| formula | symmetry | case | method | remark | result |
|---|---|---|---|---|---|
| β-ZrF4(100) | - | reaction Zr(tfac)4* → Zr vacancy + Zr(tfac)4(g) (tfac = trifluoroacetylacetonate) at a top Zr atom (originally bonded to 6 F), 1.54 nm² cell | HSE06-D3(BJ)//r²SCAN+rVV10 | not checked against measurements; a state may be metastable; crowded by its periodic images | energy change on desorption of the etch product 2.62 eV |
| reaction AlH(N(CH3)2)2* → Al(N(CH3)2)2* + H* on Al-terminated Ni2Al3(10-11) | - | - | RPBE//rev-vdW-DF2 | - | E_a from the adsorbed reactant 1.02 eV; transition-state energy relative to the gas-phase reactant -0.81 eV |
| gaseous MgH(OMe) | - | name: hydrido(methoxo)magnesium | binary-encounter-Bethe (BEB) theory on G0W0 levels//ωB97X-D3(BJ) | not checked against measurements | total electron ionization cross section at 70 eV 8.43 Å²; total electron ionization cross section at 100 eV 8.08 Å²; total electron ionization cross section at 200 eV 6.30 Å²; total electron ionization cross section at 500 eV 3.66 Å²; total electron ionization cross section at 1000 eV 2.21 Å² |
| amorphous Si2N2O with 1.7 NH2, 3.4 OH and 3.4 NH per nm² | - | etch step (*NH)2(*O)Si(OH) + H2O(g) → (*NH)2Si(OH)2 + *OH (H2O breaking the Si-O back bond), at the Si that starts bonded to O at 1.62, O at 1.66, N at 1.70 and N at 1.73 Å, whose 1.66 Å bond breaks, 1.18 nm² cell | HSE06-D3(BJ)//r²SCAN+rVV10 | not checked against measurements; one patch of a glass that a learned potential made; one site of one small amorphous model; the surface is metastable, as it has a lower form | energy change on adsorption of the intact reactant (negative if bound) -0.71 eV |
| gaseous SiCl3 | - | name: silicon trichloride | G0W0@ωB97X-D3(BJ)//ωB97X-D3(BJ) | not checked against measurements | IE of occupied level 7, numbered from the top with degenerate levels merged 14.9 eV; IE of occupied level 8, numbered from the top with degenerate levels merged 17.5 eV; IE of occupied level 9, numbered from the top with degenerate levels merged 18.0 eV; IE of occupied level 10, numbered from the top with degenerate levels merged 25.7 eV; IE of occupied level 11, numbered from the top with degenerate levels merged 26.7 eV |
| OH-terminated α-Al2O3(0001) with 15.3 bridging OH nm⁻² | - | band of the Al-O stretch of OH bonded to two Al (5 modes per cell) at the reacting site before the step O-H* + O-HfCl3* → (O)2HfCl2* + HCl (earlier: HfCl4 binds at O-H and loses Cl as HCl), simulation cell of 1.4 nm² | r²SCAN+rVV10 | - | d_avg of the bonds involved in the stretching mode 1.804 Å; k_∥ (Cartesian, interatomic, along the bond) 11.8 eV/Å² |
| PZT 50/50 | R3m | K substitutional on Pb, Wyckoff 3a site, 9-fold coordinated by O, mean neighbour distance 2.77 Å | HSE06 | this charge state isn't settled | d_min(K–O), q = +3 2.69 Å; off-center distance of the K dopant, charge state +3 0.41 Å; d_min(K–O), q = -1 2.81 Å; off-center distance of the K dopant, charge state -1 0.35 Å |
| amorphous oxide of In and Zn in the atomic ratio 1:1 | - | Zn atom (bonded to 5 O; 2.32 Å from the defect) at interstitial H (charge -1; as a hydroxyl; nearest metals In at 2.2 Å, Zn at 2.3 Å, Zn at 2.3 Å, Zn at 2.5 Å and Zn at 2.8 Å) | HSE06 on r²SCAN geometries | such values missed their lab check; a learned potential made the glass; it may ionize in a larger cell; metals trap two of the electrons, and in HSE06 such forms are almost never as stable as charge +1 | C_Q(⁶⁷Zn) 16.9 MHz |
| non-crystalline In–Ga–Zn oxide with [In]:[Ga]:[Zn] = 1:1:2 | - | O atom (bonded to 1 In and 3 Zn; 3.13 Å from the defect) at interstitial H (charge -1; as a hydroxyl; nearest metals Zn at 2.5 Å, Zn at 2.6 Å, Zn at 2.6 Å, Zn at 2.6 Å and In at 2.7 Å) | r2SCAN | such values missed their lab check; a learned potential made the glass; it may ionize in a larger cell; metals trap two of the electrons, and in HSE06 such forms are almost never as stable as charge +1; includes a lasting rearrangement of the glass | nuclear quadrupole coupling constant C_Q of ¹⁷O 2.60 MHz; electric field gradient asymmetry parameter 0.42 |
| amorphous In-Ga oxide (In:Ga = 1:5) | - | Ga atom (bonded to 4 O; 3.66 Å from the defect) at an O vacancy holding two H (charge +2; as one H on metal and a hydroxyl; the missing O was bonded to 3 Ga; nearest metals Ga at 1.8 Å, Ga at 2.1 Å, Ga at 2.1 Å, Ga at 3.1 Å and Ga at 3.6 Å) | LAK on r²SCAN geometries | such values missed their lab check; a learned potential made the glass | ⁷¹Ga quadrupolar coupling constant C_Q 20.3 MHz |
| monoclinic zirconia | P21/c | complex formed by a Ga substitutional on Zr and a Ti substitutional on Zr, charge 0, spin 1/2, about C1 symmetry, nucleus: O with 1 Ga at 1.92 Å, 1 Ti at 2.02 Å and 1 Zr at 2.13 Å, 2.49 Å from the atom with the most spin | HSE06 | a lower, rearranged state exists | ¹⁷O A-tensor eigenvalue of smallest magnitude -4.73 MHz; intermediate-magnitude principal value of the ¹⁷O hyperfine tensor -4.84 MHz; largest-magnitude principal value of the ¹⁷O hyperfine tensor -34.8 MHz; A_iso^core(¹⁷O) 8.33 MHz |
| fluorinated ZnO(10-10) surface of wurtzite, 11.9 F per nm² | - | surface Zn atom (bonded to O and 2 F, and to Cl of the adsorbate; 0.1 Å below the adsorbate-free surface's top heavy atom) beside reacted TaCl5 (split into Cl4Ta (on F, O and Zn) and Cl (on Zn)), at a coverage of 0.75/nm² | r²SCAN ΔSCF on r²SCAN+rVV10 geometries | its lab check passed, but had no case like this; the surface is metastable, as it has a lower form; its calibration, in a metal, may not carry over; other products may be lower | binding energy E_b of the zinc 2p3/2 level with respect to the vacuum level of the surface without adsorbates (calibrated to one measured line) 1029.08 eV |
| clean W(110) surface | - | surface W atom (bonded to 10 W, and to 2 C and Co of the adsorbate; 0.1 Å below the adsorbate-free surface's top heavy atom; one of 2 alike) beside the adsorbed product of the step CCTBA → CO* + C11H10Co2O5* (CCTBA dissociates at its Co-C bond), at a coverage of 0.88/nm² | r²SCAN on r²SCAN+rVV10 geometries | the product may have lower forms | ground-state QTAIM charge of W 0.45 e; Bader charge on W in the core-hole state, including the charge of the hole -0.15 e; initial-state W 4f7/2 CLS range over like atoms (max − min) 0.30 eV |
| SiH2CH3 on Ni/Si-terminated NiSi(111) with 1.9 Me-amd nm⁻² preadsorbed | - | 1.54 nm² cell, Me-amd: N,N'-dimethylacetamidinate | RPBE//rev-vdW-DF2 | the same calculation in rev-vdW-DF2 missed its lab check on clean surfaces; the layer rearranges into a higher form than its reference, and a lower one may exist; the search may have missed a lower arrangement of the layer; the clean surface's cell may differ in width | shift in adsorption energy vs. the clean surface (positive if weaker) -0.10 eV |
| O_i in amorphous InGaZnO4 with a low mass density of 5.53 g/cm³ | - | site mean, E_F set to the CBM, μ = ½E(O2) | HSE06 | a learned potential made the glass; not checked against measurements, and a related check on crystals missed | defect formation energy, q = -2 -1.39 eV |
| α-cristobalite SiO2(101) surface with 4.9 single silanol groups per nm² | - | Al atom (in CH6AlN2; bonded to N and C, and to 2 O of the surface) of the adsorbed product of the step O-AlMe2* + N2H4 → O-AlMe(NHNH2)* + CH4 (earlier: AlMe3 monomer binds at O-H and loses Me as CH4), at a coverage of 0.61/nm² | r²SCAN on r²SCAN+rVV10 geometries | the product may have lower forms | ground-state QTAIM charge of Al 2.41 e; Bader charge on Al in the core-hole state, including the charge of the hole 2.71 e; increase in the adsorbate's Bader electron population with the core hole (an overestimate of the charge transfer) 0.26 |
| supported Mg cluster (2 atoms) on clean TiO2(110) in the rutile structure | - | lowest-energy flat-lying configuration | r²SCAN+rVV10 | depends on the slab's thickness | minimum Mg–Mg distance within the cluster 3.54 Å; closest contact with a surface O atom 2.06 Å; cluster net charge from Bader analysis 2.22 e; total Hirshfeld spin moment of the cluster 0.0 μB; metal–support adhesion energy of the whole cluster, with the free cluster held in its adsorbed shape (positive if bound) 4.95 eV |
| solution-phase equilibrium [Bi(C6H4O2)(H2O)3]⁺ ⇄ [Bi(C6H4O2)(OH)(H2O)2] + H⁺ (solvent: water) | - | ligand, in any protonation state: catecholate | ωB97M-V/SMD//B3LYP-D4 with 12 explicit outer waters | this method missed its lab check; the method's mean absolute error on like measurements is 1.6 log units | acid dissociation constant (pKa) at 25 °C 3.6; standard Gibbs energy of reaction (Δ_rG°) at 25 °C 20.3 kJ mol⁻¹ |
| gas-phase dissociation LaCl2(NHtBu)⁺ (rearranged) → LaCl2 + NHtBu⁺ (rearranged) | - | - | ωB97M-V//ωB97X-D3(BJ) | not checked against measurements | dissociation energy D_0 1.21 eV |
| fluorinated monoclinic HfO2(-111), with 18.3 F per nm² | - | recoil ejection of F from the surface, kick 50° from the outward normal at a random open azimuth to the F atom, which has 1 F-Hf bond to the surface and is outermost, 1.31 nm² cell at 0 K | r²SCAN molecular dynamics | not checked against measurements; a weaker kick sends it skimming sideways, and might free it in the end; from the kinematics of one elastic head-on hit from behind, so not a sputtering threshold | He ion energy required to give the threshold recoil in a head-on elastic collision 18.6 eV; Ne ion energy required to give the threshold recoil in a head-on elastic collision 10.7 eV; Ar ion energy required to give the threshold recoil in a head-on elastic collision 12.2 eV; Kr ion energy required to give the threshold recoil in a head-on elastic collision 17.7 eV; Xe ion energy required to give the threshold recoil in a head-on elastic collision 24.2 eV; knock-on threshold (incident electron energy) 85.3 keV |
| cubic yttrium oxide | Ia-3 | complex formed by a Hf substitutional on Y and a Si substitutional on Y, lowest-energy structure taken separately for each charge | r2SCAN | its two charges lie on unlike sites or axes; not checked against measurements | acceptor level (0/-) above E_v 4.26 eV; pressure coefficient of ε(0/-1) − E_V 55 meV/GPa; rate of change with pressure of E_C − E_T for the (0/-1) level -28 meV/GPa |
| cubic indium oxide | - | complex formed by a Ga substitutional on In and a N substitutional on O, charge +3, spin 1, on the In site with 6 O at a mean 2.19 Å, about C1 symmetry, nucleus: In with 5 O at 2.09 to 2.17 Å, 2.87 Å from the atom with the most spin | PBEsol on HSE06 geometries | the ground state is unsure | ¹¹⁵In nuclear quadrupole coupling constant 221 MHz; Voronoi atomic spin population ρ 0.014 electrons |
| SiH3(NMe2) adsorbed on 4H-SiC(000-1), with one H on each top C atom | - | 1.02 intact molecules per nm² | ωB97M-V//r²SCAN+rVV10 | not checked against measurements | adsorption energy (negative if bound) -0.48 eV |
| reaction Sc(MeCp)3* → Sc(cyclo[C(CH2)CHCHCHCH])(MeCp)2* + H* on Al/Sc-terminated Al3Sc(111) precovered with 3.4 C2H5 per nm² | - | A = 2.03 nm² | rev-vdW-DF2 | the surface itself rearranges; the layer rearranges into a higher form than its reference, and a lower one may exist | stretched C-H bond length in the TS geometry (bond breaking) 1.69 Å; modulus of the imaginary harmonic frequency of the transition structure on a rigid slab 1035 cm^-1; net QTAIM charge on the adsorbate in the transition state -1.04 e; ZPE(TS) − ZPE(reactant state) -0.18 eV |